Simulation summary

Task: estimate the AM05 result for a neutral Ta-on-V antisite (5-fold site) in Ta3V7Ge6 (space group P-62m) (32-atom cell).
Answer: near-Fermi-level density of states (DOS, window half-width ≈ 0.4 eV) 0.723 states/eV per atom

Q: What does HSE12s give for Ni on the Pd site in Hf₂PdCu₂ (space group P4/mbm) (1 in 6)?
A: The near-Fermi-level density of states (DOS, window half-width ≈ 0.4 eV) is 0.668 states/eV per atom.

Q: What does DFT-LDA give for Sb on the Pt site in moncheite (platinum ditelluride) (1 in 9) (remark: doubtful: it includes the strain energy of another functional's geometry)?
A: The substitution energy E_sub is 1.65 eV.

Task: estimate the optB86b-vdW result for a two-dimensional crystal of indium(II) sulfide.
Answer: CBM depth below vacuum 4.79 eV

Q: What does r²SCAN give for Ga₂SeSTe (space group Cc)?
A: The median optical transition energy is 5.384 eV.

Q: What does r²SCAN give for CoRhNi₄Si₆ (space group I4/mmm)?
A: The formation energy is -0.28 eV/atom.

Q: What does PET-MAD-S 1.6 (machine-learned potential) give for silver(I) chloride (space group R3m)?
A: The formation energy is -0.59 eV/atom.
Experimentally, AgCl (cubic, Fm-3m) has a formation enthalpy of -127 kJ/mol (298 K).

Q: What does MVS give for MnIn₂HfO₆ (space group R3)?
A: The maximum local spin moment is 4.552 Bohr magnetons.

Task: estimate the HSE result for Sc3Ga2N5 (space group Immm).
Answer: formation energy -1.23 eV/atom

Q: What does r²SCAN give for the (010) surface of Li2CaI4 (space group C2/m) (11.4 Å film)?
A: The surface formation energy is 0.24 J m-2.

Task: estimate the GGA-PBEsol result for a neutral B-on-Rh antisite (site 3 of 4) in Rh4Cu2B3 (space group Amm2) (36-atom cell, from the pure elements).
Answer: E_form 3.68 eV

Q: What does GGA-PBEsol give for TaW₄Ir₅ (110) (space group P4/mmm) (7.8 Å film)?
A: The work function is 4.88 eV.